Computed values

1. ordered inverse spinel dizinc stannate [P4$_{1}$22, #91], Pd$_\text{Zn}$, lattice site of multiplicity 4 and Wyckoff letter a, bonded to 6 O, bond lengths averaging 2.13 Å: r2SCAN with HSE06 band edges (remark: such peaks were too low in GaN) vertical emission energy for radiative hole capture by the +1 state 0.81 eV
2. In$_{2}$O$_{3}$ (amorphous), O atom (bonded to 4 In; 2.74 Å from the defect) at an O vacancy (charge 0; the missing O was bonded to 4 In; nearest metals In at 1.9 Å, In at 2.1 Å, In at 2.3 Å, In at 2.8 Å and In at 3.9 Å): r²SCAN (remark: such values missed their lab check; a learned potential made the glass; the structure isn't a minimum in HSE06; it may ionize in a larger cell) ¹⁷O quadrupolar coupling constant C_Q 2.40 MHz, quadrupole asymmetry parameter η 0.28
3. surface reaction Al(CH$_{3}$)$_{3}$F_ads → Al(CH$_{3}$)$_{3}$_ads + F_ads on single-crystal Pt(111): harmonic transition-state theory on optB88-vdW//rev-vdW-DF2 (remark: the same calculation in rev-vdW-DF2 missed its lab check on barriers; a bond is so stretched that an adsorbate may be little more than its pieces; a lower minimum than the products' lies just after the saddle) log10 of the reverse rate constant in s⁻¹ at 300 °C, per site at unit coverages 12.2
4. nickel (Ni) [Fm-3m, #225], unsupported 0.2-nm-thick nanosheet with (111) faces, made, number of atomic layers N = 1: r2SCAN on rescaled PBEsol geometries (remark: this method missed its lab check on elements' work functions) Φ 5.26 eV
5. gas-phase ligand exchange Ni(CH2CHCH2)Cp + Al(C2H5)3 → Ni(C2H5)Cp + Al(CH2CHCH2)(C2H5)2: r2SCAN-D4//ωB97X-D3(BJ) (remark: not checked against measurements) ΔH$_{r}$(T = 298 K) 90.2 kJ/mol
6. As vacancy near the interface of pseudomorphic In$_{0.5}$Ga$_{0.5}$As on InP(001), in the In$_{0.5}$Ga$_{0.5}$As, 9.6 Å away from interface 2, site bonded to 2 gallium and 2 indium atoms: HISS (remark: one site in one model; the same calculation in HSE06 missed its lab check) effective Hubbard correlation energy U of the defect at charge +2 -0.57 eV, effective Hubbard correlation energy U of the defect at charge +1 1.37 eV
7. bare anatase TiO2(101), surface Ti atom (bonded to 5 O, and to O of the adsorbate; 0.7 Å below the adsorbate-free surface's top heavy atom) beside intact adsorbed EtCOOH, coverage 0.86 per nm²: r2SCAN ΔSCF on r2SCAN+rVV10 geometries (remark: its calibration, in a metal, may not carry over; less sure for a transition metal in a compound) Ti 2p3/2 BE (vs. E$_{vac}$ of the adsorbate-free surface, one-point calibration to experiment) 463.53 eV
8. initially bare Ru(10-10), after adsorbing 1.1 F per nm², reaction HF(g) → F(surface) + 1/2 H2(g), 0.92 nm² cell: RPBE//r2SCAN+rVV10 (remark: r2SCAN+rVV10 missed its lab check; r2SCAN+rVV10's magnetism here may be an artefact) mean ΔE$_{rxn}$ from zero up to this coverage -0.38 eV